DFT results

1. ZrWS4 (space group P-6m2): rVV10 (remark: without LO-TO splitting) highest zone-center phonon frequency 392 cm-1
2. Mg2Zn2Se3Te (space group Cm): DFT-r2SCAN density 4.340 g/cm³, mean distance to the nearest neighbour 2.508 Å, lattice constant a 13.90 Å, lattice constant b 4.195 Å, lattice constant c 7.252 Å, β of the conventional cell 100.1 °